Computed values

Q: What does DFT-PBE give for MgTiO3 in R-3 (on the lattice of MgSnO3)?
A: The average ε∞ is 4.752, the isotropically averaged refractive index n(λ → ∞) is 2.180 and the optical birefringence (extraordinary minus ordinary) is -0.322.
Experimentally, unstrained MgTiO3 (geikielite (hexagonal), R-3) has a refractive index of 2.19 (mean index).

Task: estimate the DFT-PBE result for an ultrathin sheet of ReNbS₂Te₂ (remark: doubtful).
Answer: valence band maximum below the vacuum level 4.3 eV

Q: What does MACE-MPA-0 (machine-learned potential) give for NaLaHf₂O₆ in No. 123 (remark: without LO-TO splitting)?
A: The maximum zone-center phonon frequency (no LO-TO splitting) is 789 1/cm.

Task: estimate the PBE+U result for Zn₂Cr₃CoO₈ in No. 12.
Answer: unit cell dimension a 10.23 Å, b lattice parameter 5.971 Å, c lattice constant 5.917 Å and conventional unit cell angle β 125.1 deg